DFT results

[r²SCAN] H-modified Mo(110) (4.8 H nm⁻² added to the bare surface), recoil ejection of MoH from the surface, outward-normal kick to the whole MoH group incl. shared ligands, 10 Mo-Mo, 1 Mo-H and 2 H-Mo bonds to the surface, Mo 1.10 Å below the highest atom, 0.84 nm² cell, 0 K: ⟨d(Mo-Mo)⟩ to the surface before the kick = 2.88 Å, length of the Mo-H bond anchoring it to the surface prior to recoil = 2.02 Å, mean length of its H-Mo bonds to the surface before the kick = 1.99 Å, pre-kick Mo-H bond length in the group = 2.01 Å, net Bader (AIM) charge on the group in the pre-recoil state = -0.24 e, Bader partial charge on the recoil molybdenum atom before it is kicked = 0.21 e